Simulation summary

We ran optPBE-vdW on the SrAu2AgZn2(11-20) surface (space group P-3m1) (8.9 Å thick) and found that its vacuum work function is 3.94 eV. When 1T-HfSe2 (space group P-3m1) is calculated with r²SCAN+D3(BJ), the volume per atom is 25.1 Å³/atom. We ran GGA-PBEsol on the LaRhNiP2(100) surface (space group P4/nmm) (10.2 Å thick) and found that its density of states N(E) averaged over approximately E_F ± 0.2 eV is 0.480 states/eV per atom. When the Zr2VTe4(110) surface (space group C2/m) (11.2 Å thick) is calculated with BEEF-vdW, the calculated bandgap energy is 0.00 eV. When a P-for-Se substitution (site 1 of 2) in Ba2SiSSe3 (space group P21/m) (doped with 8.33% phosphorus) is calculated with r²SCAN, the calculated widest band gap in the vicinity of the Fermi level is 1.971 eV and the calculated electronic gap between occupied and empty levels is 0.724 eV. We ran GGA-PBEsol on Cs2CuMnCl6 (space group I4/mmm) and found that its C44 is 16.62 GPa, its largest local spin magnetic moment μ_spin is 3.721 μ_B, its Poisson's ratio (Voigt–Reuss–Hill average) is 0.207, its polycrystalline longitudinal sound velocity is 2.849 km s⁻¹, its v_t (polycrystal) is 1.732 km s⁻¹ and its Debye temperature derived from elastic moduli is 194.1 K. When the Ti3Fe2Al(101) surface (space group P4/mmm) (5.6 Å thick) is calculated with GGA-PBEsol, the surface formation energy is 2.48 J m-2. We ran BLYP on the LaCoN3(100) surface (space group P-1) (16.2 Å thick) and found that its electron affinity (EA) is 2.05 eV.